First-principles data

| Formula | Symmetry | System | Method | Remark | Result |
|---|---|---|---|---|---|
| Co3NiGe8 | C2 | - | HSE | - | average DOS within approximately ±0.4 eV of the Fermi level 0.239 states/eV per atom |
| hafnium titanium niobium nitride HfTi2NbN4 | P4mm, #99 | tin incorporated on the titanium sublattice (site 1 of 2), 1 in every 8 substituted | GGA-PBEsol | - | a-axis lattice constant 3.100 Å; c-axis lattice parameter 8.680 Å; mean dopant-site bond length (CN = 6) 2.180 Å; change in cell volume per atom 2.066 % |
| vanadium telluride V9Te8 | P1, #1 | - | GGA-PBEsol | - | formation energy -0.34 eV per atom |
| ordered CuTe0.5Se1.5 | Cc, #9 | - | HSE12 | - | calculated energy gap 1.38 eV |
| Pt8Cu | I4/mmm | - | GGA-PBEsol | - | formation energy -0.05 eV per atom |
| Ti-Al compound TiAl2 | I41/amd, #141 | nickel incorporated on the titanium sublattice, 1 in every 8 substituted | HSE | - | ΔE_sub 0.86 eV |
| iron silicide Fe11Si5 | Pm-3m, #221 | manganese incorporated on the silicon sublattice (site 1 of 3), 1 in every 10 substituted | GGA-PBEsol | - | ΔE_sub 0.82 eV |
| D88 Ti5Si3 | - | vanadium incorporated on the silicon sublattice, 1 in every 12 substituted | HSE | - | average DOS within approximately ±0.4 eV of the Fermi level 0.466 states/eV per atom |
| Ca3STe2 | P63/mmc, #194 | (10-10) surface plane, slab thickness = 11.0 Å | GGA-PBEsol | doubtful: the cells may differ in a second way, such as a distortion that only some of them made, so their differences needn't come from the stated change | IP 4.02 eV |
| lanthanum copper oxide La3CuO6 | P2/m, #10 | (1 1 0) surface plane, slab thickness = 9.5 Å | LDA | - | IP 5.41 eV |
| Au-Cu-Sn compound AuCuSn2 | P-3m1, #164 | - | HSE03 | - | average DOS within approximately ±0.4 eV of the Fermi level 0.282 states/eV per atom |
| calcium zinc oxide Ca5ZnO6 | C2/m, #12 | - | vdW-DF3-opt2 | - | average electron effective mass 0.40 m_0 |